First-principles data

(101) Zn3Au2Ni surface [P4/mmm], 8.6 Å thick film / OFR2 / work function: 4.32 eV
PtCoIr [I4mm], Mn substituting for Ir (Mn_Ir), substituted fraction x = 1/18 / PBEsol (remark: doubtful) / net spin moment of the cell: 1.966 μB
(010) ordered CdSe0.5Te0.5 surface [Cm], 6.7 Å thick film / HSE06 / surface energy: 0.24 J/m2
Au [Im-3m], (311) surface, 12.2 Å film / PBEsol / surface energy: 0.99 J/m2; vs measured: Au (Fm-3m): mean surface energy 1.41 J/m² (at melting point, in vacuum, zero creep)
ZrPtSi [P63mc], Cu substituting for Pt, 1 in 12 / mBEEF (remark: doubtful: it includes the strain energy of another functional's geometry) / substitution energy: 1.94 eV
(010) Ga2CuSc surface [Cmcm], 9.6 Å thick film / r2SCAN / density of states within about 0.2 eV of the Fermi level: 0.473 states/eV per atom
Al2Ga2Eu [I4/mmm], neutral Al monovacancy (V_Al), 25-site supercell / PBEsol / density of states within about 0.4 eV of the Fermi level: 1.165 states/eV per atom / spin polarisation near the Fermi level: 74.47 % / net spin moment of the cell: 34.53 μB / largest spin moment on one atom: 6.796 μB
HgCd5SeTe5 [P3m1], neutral Cd monovacancy (V_Cd) (site 5 of 5), 36-atom supercell, referenced to the pure elements / r2SCAN+rVV10 (remark: doubtful: it includes the strain energy of another functional's geometry) / formation energy: 3.07 eV
Mo3TiSe6Te2 [Imm2], Br substituting for Se (Br_Se) (next to 3 Mo), substituted fraction x = 1/12 / LDA / density of states within about 0.4 eV of the Fermi level: 0.336 states/eV per atom
La6PSb5 [C2/m], Y substituting for La (site 2 of 2), 1 in 18 / r2SCAN+SOC / density of states within about 0.4 eV of the Fermi level: 0.139 states/eV per atom
Hg3Pb3SeTe2S3 [Cm] / HSE06 / theoretical band gap: 1.11 eV
MgPtSn [F-43m], neutral Pt-on-Sn antisite, 24-atom cell / r2SCAN / density of states within about 0.4 eV of the Fermi level: 0.432 states/eV per atom
HfZr7N8 [P-6m2], O substituting for N (site 1 of 4), 12.5% O / r2SCAN / density of states within about 0.4 eV of the Fermi level: 0.283 states/eV per atom
ordered Hf0.2Ti0.8Te2 [P-3m1], neutral Te monovacancy (V_Te) (site 5 of 5), 45-atom supercell, referenced to the pure elements / r2SCAN+D3(BJ)-ATM (remark: doubtful: it includes the strain energy of another functional's geometry) / formation energy: 2.28 eV
rock-salt HfN [Fm-3m], Co substituting for Hf, 1 in 16 / r2SCAN-L / density of states within about 0.4 eV of the Fermi level: 0.445 states/eV per atom
Bi2OSF2 [Pmc2_1] / LDA / theoretical smallest direct gap: 2.284 eV
CrMnCsF6 [P312], neutral Li interstitial defect (Li_i), 27-atom supercell, referenced to the pure elements / r2SCAN / formation energy: -1.17 eV
In2Ga4P3As3 [P-4m2] / r2SCAN / lattice constant a: 4.034 Å / lattice constant c: 17.18 Å
Au2Cu2SnBi [I4mm], Zn substituting for Au (next to 1 Au, 4 Bi, 4 Cu and 1 Sn), 1 in 10 / PET-OMat-S (machine-learned potential) / substitution energy: 0.20 eV
NiTa2Si2 [C2/m] / TASK / density of states within about 0.2 eV of the Fermi level: 0.138 states/eV per atom
Al3Ag4Co [R3m], neutral Al-on-Ag antisite (Al_Ag) (site 1 of 4), 32-atom supercell, referenced to the pure elements / r2SCAN (remark: doubtful: it includes the strain energy of another functional's geometry) / formation energy: 0.20 eV
Cr3Si-type PtTi3, Zn substituting for Ti (Zn_Ti), substituted fraction x = 1/24 / HSE06 / density of states within about 0.4 eV of the Fermi level: 0.752 states/eV per atom
Ga2Ti3O [P4_132] / r2SCAN / formation energy: -1.34 eV/atom
HfZrMoN3 [P-6m2], Ta substituting for Zr (site 1 of 2), 1 in 8 / BEEF-vdW (remark: doubtful: it includes the strain energy of another functional's geometry) / substitution energy: 1.06 eV
Ta2NbP, (010) film, about 14 Å thick (on the ordered crystal's own axes), with V for the outermost Nb / PBEsol / mean distance to the nearest neighbour: 2.512 Å / height between the outermost atoms: 12.53 Å / distance from a replaced site to the nearest atom of the rest of the film: 2.337 Å
Al2Cs2As2O9 [P-1], Sb substituting for As (Sb_As), substituted fraction x = 1/4 / HSE06 / lattice constant a: 5.109 Å / lattice constant b: 7.342 Å / lattice constant c: 8.406 Å / mean distance from the doped site to its 4 nearest neighbours: 1.865 Å / change in volume per atom: 2.384 %
alpha-MoB2 [P6/mmm], Nb substituting for Mo (Nb_Mo), 25% Nb-doped / HSE06 / density of states within about 0.4 eV of the Fermi level: 0.347 states/eV per atom
(100) FeLaSi3 surface [I4mm], 4.1 Å thick film / PBEsol+SOC / net magnetic moment: 0.45 μB/atom
RbMgSb [P4/nmm], (100) surface, 21.8 Å film / PBEsol / electron affinity: 2.54 eV
(010) AlCdCuS3 surface [Cm], 5.7 Å thick film / r2SCAN+D3(BJ)-ATM / ionization energy: 5.28 eV
ScBiO4 [P2/c], (001) surface, 5.3 Å film / HSE06 / electron affinity: 5.72 eV
K2HfH6 [P-62m] / HSE06 / theoretical smallest direct gap: 5.221 eV